compound; system; theory; remark; NQCC C_Q for ²H [MHz]; EFG asymmetry parameter η
amorphous InGaZnO4 (cooled at 3 K/ps); "H atom (neighbours Zn at 1.79 Å (which has 4 O), In at 1.86 Å (5 O); nearest O at 2.46 and 2.53 Å) at interstitial H (charge -1; as H on metal; nearest metals Zn at 1.8 Å, In at 1.9 Å, Zn at 2.5 Å, In at 3.4 Å and Zn at 3.5 Å)"; r2SCAN; "such values missed their lab check, which had only other elements; a learned potential made the glass; usually not the lowest form at this charge; includes a lasting rearrangement of the glass; the sign means little, as η is near 1"; 0.036; 0.95